Calculated properties

[r2SCAN+rVV10] Q³ α-cristobalite SiO2(101) surface (4.9 SiOH nm⁻²), band of the antisymmetric Hf-Cl stretch of Cl bonded to Hf (one mode per cell) at the reacting site before the step O-HfCl3* + tBuOH → O-HfCl2(OtBu)* + HCl (earlier: HfCl4 binds at O-H and loses Cl as HCl), 1.6 nm² cell (remark: not checked against measurements; less sure, as it couples to atoms that were held): infrared intensity per cell for polarization perpendicular to the surface = 5.1 km/mol